Simulation summary

Task: estimate the HSE06 (partly with r2SCAN force constants) + T-matrix result for zirconium substituting for aluminum (Zr$_{Al}$) in alpha-Al$_{2}$O$_{3}$ (charge +1) (remark: not checked against measurements; the defect's scattering is probably a little low; a weak resonance can come from the cell's size).
Answer: frequency of resonant phonon scattering 4.3 THz

Task: estimate the HSE06 (partly with r2SCAN force constants) + T-matrix result for boron substituting for arsenic (B$_{As}$) in zinc-blende GaAs (F-43m, cubic) (charge -2) (remark: not checked against measurements; the defect's scattering is probably a little low; a weak resonance can come from the cell's size).
Answer: frequency of resonant phonon scattering 3.7 THz

Task: estimate the PBEsol (partly with r2SCAN force constants) + T-matrix result for Ru on Si's site in 4H-SiC (P63mc) (4H polytype, hexagonal (h) Si site, neutral) (remark: not checked against measurements; from a small supercell, whose images affect the defect strongly).
Answer: frequency of resonant phonon scattering 4.2 THz

Q: What does PBEsol (partly with r2SCAN force constants) + T-matrix give for a substitutional yttrium impurity (Y$_{Si}$) in diamond cubic Si (charge -1, Y relaxed off the site) (remark: not checked against measurements; from a small supercell, whose images affect the defect strongly; rough, as it relaxed to another structure than r2SCAN's; that move may be an artifact of one k-point; rough, as its distortion may be an artifact of one k-point)?
A: The frequency of resonant phonon scattering is 1.5 THz.

Q: What does HSE06 (partly with r2SCAN force constants) + T-matrix give for Sn on Si's site in zinc-blende GeSi (F-43m) (ordered model, neutral) (remark: not checked against measurements; the real, disordered material conducts heat much less well)?
A: The frequency of resonant phonon scattering is 2.2 THz.

Task: estimate the HSE06 (partly with r2SCAN force constants) + T-matrix result for interstitial hydrogen (H$_{i}$) in cubic BN (charge +1) (remark: not checked against measurements; the defect's scattering is probably a little low; a weak resonance can come from the cell's size; from a small supercell, whose images affect the defect strongly; rough, as an atom is too loosely held to be harmonic).
Answer: frequency of resonant phonon scattering 8.1 THz

Task: estimate the PBEsol (partly with r2SCAN force constants) + T-matrix result for gold substituting for aluminum (Au$_{Al}$) in wurtzite AlN (charge -2) (remark: not checked against measurements; the defect's scattering is probably a little low; a weak resonance can come from the cell's size; from a small supercell, whose images affect the defect strongly; rough, as an atom is too loosely held to be harmonic).
Answer: frequency of resonant phonon scattering 1.0 THz

Task: estimate the r2SCAN + T-matrix result for Ce on C's site in C (Fd-3m) (charge +2) (remark: not checked against measurements).
Answer: frequency of resonant phonon scattering 5.1 THz

Task: estimate the PBEsol (partly with r2SCAN force constants) + T-matrix result for interstitial arsenic (As$_{i}$) in beta-Si$_{3}$N$_{4}$ (P6$_{3}$/m, hexagonal) (charge +2, 1 unpaired electron) (remark: not checked against measurements; the defect's scattering is probably a little low; a weak resonance can come from the cell's size; leaves out scattering by the defect's spin or reorientation; this method makes the pure crystal's conductivity far too high; rough, as an atom is too loosely held to be harmonic).
Answer: frequency of resonant phonon scattering 1.7 THz

Q: What does HSE06 (partly with r2SCAN force constants) + T-matrix give for aluminum substituting for gallium (Al$_{Ga}$) in alpha-GaN (neutral) (remark: not checked against measurements)?
A: The frequency of resonant phonon scattering is 7.7 THz.

Q: What does PBEsol (partly with r2SCAN force constants) + T-matrix give for sodium substituting for gallium (Na$_{Ga}$) in ZnInGaO$_{4}$ (R3m, rhombohedral) (ordered model, charge -2) (remark: not checked against measurements; the defect's scattering is probably a little low; a weak resonance can come from the cell's size; the real, disordered material conducts heat much less well)?
A: The frequency of resonant phonon scattering is 2.1 THz.